Simulation summary

## hydroxylated monoclinic HfO2(-111), with 2.3 terminal OH and 2.3 bridging OH per nm², C atom (bonded to 2 H, N and C; one of 2 alike) of intact adsorbed trimethyl(pyrrolidino)silane, coverage 0.76 per nm²
r2SCAN ΔSCF on r2SCAN+rVV10 geometries results
remark: its lab check passed, but had no case like this
core-level C 1s binding energy (from the vacuum level of the adsorbate-free surface, calibrated to one measured line): 290.66 eV

## the reaction TiH(NH)F* → Ti(NH)F* + H* on N/Ti-terminated TiN(100)
harmonic transition-state theory on optB88-vdW//rev-vdW-DF2 results
remark: the same calculation in rev-vdW-DF2 missed its lab check on barriers
log10 of the forward rate constant in s⁻¹ (200 °C): -1.4
log10 of the forward rate constant in s⁻¹ (300 °C): 1.1
log10 of the forward rate constant in s⁻¹ (400 °C): 3.0
log10 of the backward rate constant in s⁻¹ (300 °C, per site at unit coverages): 9.3

## tetragonal TaP (I4$_{1}$md, tetragonal), [1$\bar{1}$0](112) slip, between atomic planes 1.81 Å apart
LDA on r2SCAN geometries results
remark: not checked against measurements
unstable stacking fault energy (relaxed only along the normal): 3159 mJ/m²

## gas-phase reaction Sc(OSiMe3)3 → Sc(OSiMe3)2 + OSiMe3
r2SCAN-D4//PBE0-D3(BJ) results
remark: not checked against measurements
bond dissociation enthalpy at 298 K: 530.4 kJ/mol